First-principles data

Within GGA-PBEsol, BaCaCd (I4mm) (wavelength: 532, thickness: 10) is found to have a C* of 6, a solar-weighted absorptance of a planar surface of 36 %, a daylight transmittance at a film thickness of 10 nm of 45 %, a hyperbolic window width ΔE of 0.00 eV and a polarised reflectance contrast ΔR at 532 nm of 4 points.
K2VO2(BO3) (Pm) was studied in HSE, where its calculated minimum direct band gap equals 3.17 eV.
Li3Ge (R3m) was studied in r²SCAN, where its ρ_calc equals 2.58 g/cc, its decomposition energy ΔE_d (compound minus competing phases) equals 13 meV atom⁻¹, its cohesive energy per atom equals 2.52 eV/atom and its density of states at the Fermi energy equals 0.16 per eV per atom.
Within r²SCAN, ε-VO(PO4) (Cc) is found to have an ε_∞ of 4.25, a lowest optical phonon frequency ω_opt(Γ) of 107 cm-1 and a highest Γ-point phonon frequency including LO–TO splitting of 1202 cm-1.
FeTeSe (Pmn21) was studied in r²SCAN, where its mean atomic volume equals 18.8 Å3/atom.
Within r²SCAN, W4SnB2 (I4/mcm) is found to have a net spin moment of 0.00 Bohr magnetons per atom.
Within r2SCAN+U, Li2MnF4 (Cmmm) is found to have a formation energy per atom of -2.96 eV/atom.
KBeF3 (Cmc21) was studied in r2SCAN+rVV10, where its net spin moment equals 0.00 Bohr magnetons per atom.
LaNiPb (I41md) was studied in linear response in PBEsol, where its λ equals 0.84.
Within r²SCAN, Li2MoRuAl4 (Cmmm) is found to have a net spin moment of 0.00 Bohr magnetons per atom.
YAlBr6 (R3) was studied in r2SCAN+rVV10, where its mean atomic volume equals 30.5 Å3/atom.
Li2Mg2Se3 (R-3m) was studied in HSE06+D3, where its calculated minimum direct band gap equals 3.96 eV, its ρ_calc equals 3.97 g/cc and its decomposition energy ΔE_d (compound minus competing phases) equals 16 meV atom⁻¹.
Within anisotropic Eliashberg theory in PBEsol, BaPtAs (P-6m2) is found to have a T_c (aniso. Eliashberg) of 5.6 K.
ScPtP (P-6m2) was studied in r²SCAN, where its mean atomic volume equals 17.0 Å3/atom.
NaLi4I5 (Cmc21) was studied in r2SCAN+rVV10, where its net spin moment equals 0.00 Bohr magnetons per atom.
Within rev-vdW-DF2, NaCaCu2O4 (Amm2) is found to have a mean atomic volume of 12.4 Å3/atom.